Computed values

With DFT (r2SCAN), we obtain for a Ga atom (bonded to 4 O; 2.33 Å from the defect) at interstitial H (charge +1; as a hydroxyl; nearest metals Ga at 2.3 Å, Zn at 2.5 Å, Zn at 2.7 Å, In at 2.8 Å and In at 3.5 Å) in amorphous InGaZnO4 (cooled at 270 K/ps) (remark: such values missed their lab check; a learned potential made the glass; includes a lasting rearrangement of the glass) a ⁷¹Ga quadrupolar coupling constant C_Q of 6.6 MHz and an electric field gradient asymmetry parameter of 0.89.